{"formula": "Ru growth on Ru(0001) by thermal ALD, half-cycle A: RuCl4, half-cycle B: HCHO", "case": "doses: 10 Pa for 2 s then 100 Pa for 10 s, with 5 s purges", "xc": "a mean-field microkinetic model on rev-vdW-DF2 (worse than guessing on published processes)", "remark": "this model missed its lab check; by-products leave only because the model's crowding weakens their binding; unlimited, CVD-like growth from an endless supply of gas", "net Ru growth per cycle at 200 °C [atoms/nm²]": 0.15, "net Ru growth per cycle at 300 °C [atoms/nm²]": 3.0}